Computed values

[GFN1-xTB (tight binding)] NbW₂SnS₈ (P-6m2, #187), phosphorus on the sulfur site (site 2 of 4), 1 in 24 (remark: doubtful: it relaxed to a cell whose proportions differ from the given one's by over 8%): electronic density of states near the Fermi level (within about 0.4 eV) = 0.357 states/eV per atom
[PBE] HoS (Fm-3m, #225): electronic density of states near the Fermi level (within about 0.2 eV) = 2.456 states/eV per atom, Fermi-surface average of vF = 0.978 10⁵ m/s, spin polarization near the Fermi level = -90.28 %, largest atomic spin magnetic moment = 3.424 μB